DFT results

RPBE on r2SCAN+rVV10 geometries run on short-circuited Mo(110)/Hf0.5Zr0.5O2(001)/Mo(110) capacitor with a polar Pca2_1 film, 8 cation planes thick, ordered alloy, bcc Mo strained to fit the film, abrupt single-domain model, polarization counted from cubic fluorite, with 1 O removed for each outermost cation at its top interface, polarized toward the top interface (remark: not checked against measurements) finished: n-type Schottky barrier shift at the top interface with respect to the stoichiometric case = -0.88 eV
r2SCAN+rVV10 run on short-circuited Ru(0001)/Hf0.5Zr0.5O2(111)/Ru(0001) capacitor with a polar Pca2_1 film, 6 cation planes thick, ordered alloy, hcp Ru strained to fit the film, abrupt single-domain model, polarization counted from cubic fluorite, with Al in place of all the outermost cations and 1/2 O removed for each outermost cation at its top interface, polarized away from the top interface (remark: not checked against measurements) finished: n-type Schottky barrier shift at the top interface with respect to the stoichiometric case = 0.13 eV
PBEsol on r2SCAN+rVV10 geometries run on short-circuited W(110)/Hf0.5Zr0.5O2(001)/W(110) capacitor with a polar Pca2_1 film, 8 cation planes, ordered cation sublattice, film's in-plane lattice imposed on bcc W, abrupt monodomain model, top interface with Al on all outermost cation sites and a deficit of 1/2 O per such site, P (from cubic fluorite) pointing away from the bottom interface (remark: not checked against measurements) finished: n-type Schottky barrier shift at the top interface with respect to the stoichiometric case = -0.36 eV